Computed values

HfO2(-111) (monoclinic, hydroxylated, 2.3 terminal OH nm⁻² + 2.3 bridging OH nm⁻²), O atom (bonded to C, and to Hf of the surface; O-C 1.28 Å, O-surface Hf 2.22 Å) of intact adsorbed Mo(CO)6, θ = 0.76 nm⁻²
functional: r²SCAN ΔSCF on r²SCAN+rVV10 geometries
remark: its lab check passed, but had no case like this; a bond of the surface opens
O 1s XPS peak position on a binding-energy scale zeroed at the adsorbate-free surface's vacuum level and calibrated with one measured line: 536.50 eV
O 1s relative binding energy (substrate line set to zero): 1.29 eV
initial-state contribution to the O 1s core-level shift relative to the substrate peak: 0.78 eV
final-state contribution to the O 1s core-level shift relative to the substrate peak: 0.51 eV

Ir(111), with a quarter layer of O in fcc hollows (2×2), surface O atom (bonded to H and Ir, and to Si of the adsorbate; 1.0 Å above the adsorbate-free surface's top heavy atom) beside reacted SiHMe3 (split into C3H9Si (on O) and H (on O)), coverage 0.98 per nm²
functional: PBEsol ΔSCF on r²SCAN+rVV10 geometries
remark: its lab check passed, but had no case like this; other products may be lower
O 1s BE (vs. EF, one-point calibration to experiment): 532.07 eV

hydroxylated alpha-phase Al2O3 (0001) with 15.3 × 10¹⁴ bridging OH groups per cm², surface O atom (bonded to H and 2 Al, and to In of the adsorbate; donating 2 H bonds to O; level with the adsorbate-free surface's top heavy atom; one of 2 alike) beside intact adsorbed InCl3, θ = 0.73 nm⁻²
functional: HSE06 ΔSCF on r²SCAN+rVV10 geometries
remark: its lab check passed, but had no case like this
O 1s XPS peak position on a binding-energy scale zeroed at the adsorbate-free surface's vacuum level and calibrated with one measured line: 535.90 eV
O 1s relative binding energy (substrate line set to zero): 1.74 eV

bare anatase TiO2(101), surface O atom (bonded to 2 Ti, and to Hf of the adsorbate; level with the adsorbate-free surface's top heavy atom; one of 2 alike) beside the adsorbed product of the step HfCl4 → HfCl3* + Cl*, coverage 0.86 per nm²
functional: PBEsol ΔSCF on r²SCAN+rVV10 geometries
remark: its lab check passed, but had no case like this; the product may have lower forms
O 1s XPS peak position on a binding-energy scale zeroed at the adsorbate-free surface's vacuum level and calibrated with one measured line: 535.88 eV
O 1s relative binding energy (substrate line set to zero): 0.21 eV

hydroxylated wz-ZnO(0001) (5.6 μ-OH nm⁻²), surface O atom (bonded to 3 Zn, and to Ga of the adsorbate; level with the adsorbate-free surface's top heavy atom) beside the adsorbed product of the step O-H* + GaEt3 → O-GaEt2* + C2H6, θ = 0.92 nm⁻²
functional: HSE06 ΔSCF on r²SCAN+rVV10 geometries
remark: its lab check passed, but had no case like this; the slab has an unscreened polarization field; the slab's own field lowers the top's lines by roughly 0.2 eV against the substrate's; the product may have lower forms
O 1s XPS peak position on a binding-energy scale zeroed at the adsorbate-free surface's vacuum level and calibrated with one measured line: 532.41 eV
O 1s relative binding energy (substrate line set to zero): -0.71 eV

TiN(001)/a-HfO2/TiN(001) MIM structure, O atom (bonded to 3 Hf at 2.01 to 2.27 Å; 1.7 Å from the defect's centre; 3.5 Å into the amorphous HfO2 from the electrode's outer plane) at an O vacancy (2.0 Å into the amorphous HfO2 from the electrode's outer plane) in a stack
functional: r²SCAN ΔSCF
remark: atoms' shifts narrowly missed their lab check; one small model of the interface; the stack has a lower, rebuilt form; the oxide's binding energies are probably too high
O 1s BE (vs. EF, calibrated to one measured line): 531.38 eV

bare amorphous InGaZnO4, surface O atom (bonded to O, Zn and In; 2.6 Å below the adsorbate-free surface's top heavy atom) beside reacted F2 (split into F (on Ga and Zn) and F (on Zn)), coverage 0.86 per nm²
functional: HSE06 ΔSCF on r²SCAN+rVV10 geometries
remark: its lab check passed, but had no case like this; one small patch, and a learned potential made the glass; other products may be lower
O 1s XPS peak position on a binding-energy scale zeroed at the adsorbate-free surface's vacuum level and calibrated with one measured line: 538.30 eV
O 1s relative binding energy (substrate line set to zero): 2.25 eV

hydroxylated monoclinic ZrO2(-111) surface (4.5 bridging OH/nm²), surface O atom (bonded to H and Zr, and to Si of the adsorbate; donating an H bond to Cl; 0.4 Å above the adsorbate-free surface's top heavy atom) beside reacted Si(nPr)Cl3 (split into C3H7Cl2Si (on O and Zr) and Cl (on Zr)), θ = 0.75 nm⁻²
functional: HSE06 ΔSCF on r²SCAN+rVV10 geometries
remark: its lab check passed, but had no case like this; other products may be lower
O 1s XPS peak position on a binding-energy scale zeroed at the adsorbate-free surface's vacuum level and calibrated with one measured line: 537.13 eV
O 1s relative binding energy (substrate line set to zero): 2.50 eV

α-cristobalite SiO2(101) with 4.9 single silanols per nm², surface O atom (bonded to Si, and to Hf of the adsorbate; 0.3 Å below the adsorbate-free surface's top heavy atom) beside the adsorbed product of the step O-Hf(NEtMe)3* + H2 → O-HfH(NEtMe)2* + HNEtMe (earlier: Hf(NEtMe)4 binds at O-H and loses NEtMe as HNEtMe), coverage 0.61 per nm²
functional: r²SCAN ΔSCF on r²SCAN+rVV10 geometries
remark: its lab check passed, but had no case like this; the product may have lower forms
O 1s XPS peak position on a binding-energy scale zeroed at the adsorbate-free surface's vacuum level and calibrated with one measured line: 536.50 eV
O 1s relative binding energy (substrate line set to zero): -1.47 eV
initial-state contribution to the O 1s core-level shift relative to the substrate peak: -0.81 eV
final-state contribution to the O 1s core-level shift relative to the substrate peak: -0.66 eV

4H-SiC(0001) surface whose top silicon atoms each carry one chemisorbed OH, surface O atom (bonded to H and Si; accepting an H bond from O, donating an H bond to O; level with the surface's top heavy atom; one of 12 alike)
functional: r²SCAN ΔSCF on r²SCAN+rVV10 geometries
remark: an idealized termination
O 1s binding energy (referenced to the vacuum level, calibrated to one measured line): 536.83 eV

clean W(110), O atom (bonded to Ru) of intact adsorbed RuO4, θ = 0.88 nm⁻²
functional: RPBE ΔSCF on r²SCAN+rVV10 geometries
remark: its lab check passed, but had no case like this; partly dissociated, with a bond stretched by over 18%; at best metastable, as a reacted form is lower; a charge-transfer final state, so the main line may lie higher
O 1s BE (vs. EF, one-point calibration to experiment): 530.07 eV

W(110)–monoclinic HfO2(010)–W(110) junction with O added at an areal density of 5.6 nm⁻², O atom (bonded to 1 Hf at 2.01 Å and 2 W at 2.02 to 2.09 Å; 2.6 Å from the defect's centre; 1.6 Å into the monoclinic HfO2(010) from the electrode's outer plane) at interstitial N (1.7 Å into the monoclinic HfO2(010) from the electrode's outer plane) in a stack
functional: r²SCAN ΔSCF
remark: atoms' shifts narrowly missed their lab check; one small model of the interface; atoms move off their sites; the oxide's binding energies are probably too high
O 1s BE (vs. EF, calibrated to one measured line): 530.21 eV

MgO(100) (clean surface), surface O atom (bonded to 5 Mg, and to Si of the adsorbate; 0.2 Å above the adsorbate-free surface's top heavy atom) beside intact adsorbed SiH3(NiPr2), θ = 0.71 nm⁻²
functional: r²SCAN ΔSCF on r²SCAN+rVV10 geometries
remark: its lab check passed, but had no case like this
O 1s XPS peak position on a binding-energy scale zeroed at the adsorbate-free surface's vacuum level and calibrated with one measured line: 535.25 eV
O 1s relative binding energy (substrate line set to zero): 1.38 eV
initial-state contribution to the O 1s core-level shift relative to the substrate peak: 1.46 eV
final-state contribution to the O 1s core-level shift relative to the substrate peak: -0.08 eV

bare CoSi2(111), ending in a Si-Co-Si trilayer, O atom (bonded to C, and to Si of the surface) of intact adsorbed acetic acid, coverage 0.91 per nm²
functional: RPBE ΔSCF on r²SCAN+rVV10 geometries
remark: its lab check passed, but had no case like this; at best metastable, as a reacted form is lower
O 1s BE (vs. EF, one-point calibration to experiment): 532.97 eV

clean Cu(111), O atom (bonded to C, and to 2 Cu of the surface) of intact adsorbed HCHO, θ = 1.14 nm⁻²
functional: r²SCAN ΔSCF on r²SCAN+rVV10 geometries
O 1s BE (vs. EF, one-point calibration to experiment): 530.35 eV

HfO2 (amorphous) between the (111) faces of two platinum electrodes, mean line of the regular O atoms 3 to 5.5 Å from the metal in the amorphous HfO2 in a stack
functional: LAK ΔSCF on r²SCAN geometries
remark: one small model of the interface; the stack has a lower, rebuilt form; the oxide's binding energies are probably too high
O 1s BE (vs. EF, calibrated to one measured line): 529.60 eV

clean Mo(110), O atom (in CH3O; bonded to C, and to 3 Mo of the surface) of reacted Si(nPr)(OMe)3 (split into C5H13O2Si (on Mo) and CH3O (on Mo)), θ = 0.65 nm⁻²
functional: r²SCAN ΔSCF on r²SCAN+rVV10 geometries
remark: its lab check passed, but had no case like this; other products may be lower
O 1s BE (vs. EF, one-point calibration to experiment): 532.08 eV

NiAl(110) (clean surface), O atom (in OH; bonded to H, and to 2 Al and Ni of the surface; one of 2 alike) of reacted H2O2 (split into 2 × OH (on Al and Ni)), θ = 1.08 nm⁻²
functional: RPBE ΔSCF on r²SCAN+rVV10 geometries
remark: its lab check passed, but had no case like this; other products may be lower
O 1s BE (vs. EF, one-point calibration to experiment): 532.56 eV

clean Co(0001), O atom (in CO; bonded to C) of reacted Mo(CO)6 (split into C5MoO5 (on Co) and CO (on Co)), θ = 1.19 nm⁻²
functional: RPBE ΔSCF on r²SCAN+rVV10 geometries
remark: its lab check passed, but had no case like this; other products may be lower
O 1s BE (vs. EF, one-point calibration to experiment): 530.69 eV

Ru(0001) with a quarter monolayer of atomic oxygen adsorbed at hcp hollows in a (2×2) arrangement, O atom (bonded to C, and to Ru of the surface; one of 3 alike) of intact adsorbed W(CO)6, θ = 0.99 nm⁻²
functional: r²SCAN ΔSCF on r²SCAN+rVV10 geometries
remark: its lab check passed, but had no case like this; at best metastable, as a reacted form is lower
O 1s BE (vs. EF, one-point calibration to experiment): 531.16 eV

H-covered Si(100)-p(2×1) with all dimers doubly occupied (one H per dimer Si), O atom (in C6H15O3Si; bonded to C and Si; one of 3 alike) of the adsorbed product of the step Si-H* + Si(OEt)4 → Si-Si(OEt)3* + EtOH, θ = 0.85 nm⁻²
functional: PBEsol ΔSCF on r²SCAN+rVV10 geometries
remark: its lab check passed, but had no case like this; the product may have lower forms
O 1s XPS peak position on a binding-energy scale zeroed at the adsorbate-free surface's vacuum level and calibrated with one measured line: 536.63 eV

pristine C54 TiSi2(001), O atom (bonded to Ru, and to Si and Ti of the surface; one of 2 alike) of intact adsorbed RuO4, θ = 0.64 nm⁻²
functional: PBEsol ΔSCF on r²SCAN+rVV10 geometries
remark: its lab check passed, but had no case like this; the thin slab distorts; the surface is metastable, as it has a lower form; partly dissociated, with a bond stretched by over 18%; at best metastable, as a reacted form is lower; a bond of the surface opens
O 1s BE (vs. EF, one-point calibration to experiment): 530.53 eV

GaN(10-10) (clean surface), O atom (bonded to H and C; donating an H bond to N) of intact adsorbed acetic acid, θ = 1.01 nm⁻²
functional: r²SCAN ΔSCF on r²SCAN+rVV10 geometries
remark: its lab check passed, but had no case like this; at best metastable, as a reacted form is lower
O 1s XPS peak position on a binding-energy scale zeroed at the adsorbate-free surface's vacuum level and calibrated with one measured line: 536.44 eV

Al2O3 (amorphous) between the (110) faces of two molybdenum electrodes, O atom (bonded to 3 Al at 1.75 to 1.85 Å; 3.2 Å into the amorphous Al2O3 from the electrode's outer plane) in a stack
functional: LAK ΔSCF on r²SCAN geometries
remark: atoms' shifts narrowly missed their lab check; one small model of the interface; the stack has a lower, rebuilt form; the oxide's binding energies are probably too high
O 1s BE (vs. EF, calibrated to one measured line): 531.28 eV

metal-insulator-metal stack of monoclinic (010) ZrO2 with (001) TiN electrodes and an additional oxygen dose of 5.5 × 10¹⁴ atoms/cm², O atom (bonded to 5 Ti at 2.08 to 2.33 Å; 0.1 Å from the defect's centre; in the electrode's outer plane) at an N vacancy (in the electrode's outer plane) in a stack
functional: LAK ΔSCF on r²SCAN geometries
remark: atoms' shifts narrowly missed their lab check; one small model of the interface; includes a wider rearrangement of the stack; atoms move off their sites; the oxide's binding energies are probably too high
O 1s BE (vs. EF, calibrated to one measured line): 530.50 eV

RuAl(110) (clean surface), O atom (bonded to N) of intact adsorbed NO, θ = 1.00 nm⁻²
functional: PBEsol ΔSCF on r²SCAN+rVV10 geometries
remark: its lab check passed, but had no case like this; at best metastable, as a reacted form is lower
O 1s BE (vs. EF, one-point calibration to experiment): 532.35 eV